trigonal ordered Hg0.25Zn0.75S0.25Te0.75 (space group No. 156), (10-10)-plane biaxial strain: +1.6%
functional: GAM
remark: without LO-TO splitting
top optical phonon: 265 cm⁻¹